Calculated properties

When ZrNbSiGe (Pmm2, no. 25) is calculated with GGA-PBEsol (remark: doubtful: it includes the strain energy of another functional's geometry), the formation energy is -0.49 eV/atom.
When AgInPBr (I212121, no. 24) (at 2 GPa) is calculated with GGA-PBEsol, the lattice constant a is 5.944 Å, the lattice constant b is 6.245 Å, the lattice constant c is 11.32 Å, the density is 5.274 g/cm³, the mean distance to the nearest neighbour is 2.494 Å and the shortest distance from P to its first shell of neighbours is 2.381 Å.
We ran GGA-PBE on AgInSn (Cm, no. 8) and found that its volume is 23.8 Å³/atom.
We ran r²SCAN on Ag5CuSn2 (Pmm2, no. 25) (remark: doubtful: it includes the strain energy of another functional's geometry) and found that its formation energy is 0.06 eV/atom.